DFT results

According to r2SCAN meta-GGA, Ca3Lu4O9 (C2/m) has a formation energy per atom of -3.6 eV/atom. At the DFT (PBE) level, HfVW (#74) shows a formation energy per atom of -0.1 eV/atom. At the r2SCAN meta-GGA level, BaIn4 (I4/mmm) shows a formation energy per atom of -0.5 eV/atom. According to r2SCAN meta-GGA, Mg<sub>3</sub>N<sub>5</sub>TaZr (#8) has a formation energy per atom of -1.4 eV/atom. At the r2SCAN meta-GGA level, YSe<sub>2</sub> (yttrium diselenide) (#14) shows a formation energy per atom of -1.8 eV/atom. According to r2SCAN meta-GGA, Cu<sub>2</sub>MnO<sub>4</sub> (#74) has a formation energy per atom of -1.3 eV/atom. At the DFT (PBE) level, Li<sub>2</sub>S<sub>3</sub>Ti (#12) shows a formation energy per atom of -1.4 eV/atom. Experiment gives GaN (P63mc) a formation enthalpy of -37.7 kcal/mol (standard heat of formation extracted from N2 equilibrium pressure curve, equilibrium N2 pressure). According to DFT (PBE), wurtzite gallium mononitride (#186) has a formation energy per atom of -0.4 eV/atom. According to HSEsol, AuCsPd<sub>2</sub>Se<sub>4</sub> (#65) has a formation energy per atom of -0.6 eV/atom. At the r²SCAN+U level, F<sub>5</sub>MnNi (#71) shows a formation energy per atom of -2.4 eV/atom. According to r2SCAN meta-GGA, Ba2HfWO6 (Fm-3m) has a formation energy per atom of -3.1 eV/atom. At the HSE06 hybrid DFT level, Ba<sub>2</sub>O<sub>6</sub>TeTi (#99) shows a formation energy per atom of -2.5 eV/atom. At the DFT (PBE) level, Cs<sub>2</sub>I<sub>4</sub>Pb (#227) shows a formation energy per atom of -1.1 eV/atom. According to r²SCAN+D4, C4H10TeS2Br4 (P1) has a formation energy per atom of -0.2 eV/atom. At the HSE06 hybrid DFT level, Br<sub>5</sub>Cs<sub>2</sub>NbS (#107) shows a formation energy per atom of -1.5 eV/atom. At the r²SCAN+U level, Ni4TiGeO8 (F-43m) shows a formation energy per atom of -1.9 eV/atom.